Computed values

When the (110) surface of zinc-blende CdSe (space group F-43m) (6.5 Å film) is calculated with PBEsol, the VBM depth below vacuum is 5.6 eV. Measurements on CdSe (phase not stated) find an ionisation energy of 6.62 eV (single crystal, (110) face, 1x1 surface). When an atomically thin sheet of ordered W0.5Mo0.5Se2 (space group Cc) (2-layer slab) is calculated with LDA (remark: doubtful), the VBM depth below vacuum is 5.3 eV. When ordered Si0.5Ge0.5 (space group C2/m) is calculated with PBEsol, the unit-cell parameter a is 13.03 Å, the unit-cell edge length b is 3.931 Å, the cell length c is 6.802 Å, the mass density is 3.901 g/cm³, the mean NN distance is 2.385 Å and the angle between the a and c axes of the conventional cell is 100.1 degrees. We ran r2SCAN on the (010) facet of orthorhombic WP2 (22.3 Å thin film) and found that its work function φ is 5.0 eV. We ran PBE+D3(BJ) on ReMoS2Se2 (space group C2/m) and found that its atomic volume is 18 Å^3/atom. When the (010) facet of TiNbO4 (space group Cmmm) (3.4 Å thin film) is calculated with PBE, the electronic density of states near the Fermi level (within about 0.2 eV) is 0.509 states/eV per atom. When NiB (space group Cmcm) is calculated with PBEsol, the electronic density of states near the Fermi level (within about 0.2 eV) is 0.284 states/eV per atom and the Fermi velocity averaged over the Fermi surface is 4.798 10⁵ m/s. When Pd2Pt2Cd8MgZn3 (space group Fmm2) is calculated with PBE, the electronic density of states near the Fermi level (within about 0.4 eV) is 0.358 states/eV per atom and the energy relative to the composition-weighted average of PdPtCd4Zn2 and PdPtCd4Mg2 in their Pmm2 forms is -3.669 meV atom⁻¹. When BaSrZrTiO6 (space group Pm) is calculated with MACE-MPA-0 (machine-learned potential) (remark: doubtful: the cell and its end members may not have kept one structure), the energy relative to the composition-weighted average of BaSrTi2O6 and BaSrZr2O6 in their Amm2 forms is 19.91 meV atom⁻¹. When Sb on the S site (SbS) in CsCNS (space group Pnma) (25% Sb doping) is calculated with r2SCAN, the calculated maximum bandgap in the neighbourhood of the Fermi energy is 2.379 eV and the calculated energy of the lowest unoccupied state relative to the highest occupied state is 0.458 eV. When the (11-20) surface of LiInTe2 (space group P3m1) (9.0 Å film) is calculated with LDA, the VBM depth below vacuum is 5.6 eV. When a (111) film of HfIr3 (about 9 Å thick, with V for the outermost Hf) is calculated with PBE, the electronic density of states near the Fermi level (within about 0.2 eV) is 1.135 states/eV per atom.